Formula  Symmetry  Method  Remark  E_f [eV/atom]
SnPbSi6C4Ge4  #38  HSE06  doubtful: it includes the strain energy of another functional's geometry  0.4
Ni12Sn3Sb  #123  LAK  doubtful: it includes the strain energy of another functional's geometry  0.0
CdSiPAs  #24  PBEsol  -  -0.1
Sc4Rh5In  P4/mmm  PBEsol  -  -0.9